Within r²SCAN + SOC, electrons in tetragonal Ba$_{2}$LaZn$_{2}$TaO$_{8}$ (P4/mmm) (remark: The undoped crystal's own electrons and holes change the coefficient by 10 μV/K or more up to 10¹⁸ per cm³ at 300 K, up to 10¹⁹ at 600 K and up to 10²⁰ at 900 K, and the second set's often at heavier doping and lower temperature too. Those values hang on the gap, and on giving electrons and holes the same relaxation time. r2SCAN usually makes a gap too narrow. HSE06 gives these bands a gap of 1.27 eV) is found to have a maximum power factor per unit relaxation time (PF/τ) at 300 K of 5.0 ×10¹⁰ W/(m K² s), a maximum power factor per unit relaxation time (PF/τ) at 600 K of 9.3 ×10¹⁰ W/(m K² s) and a maximum power factor per unit relaxation time (PF/τ) at 900 K of 12 ×10¹⁰ W/(m K² s).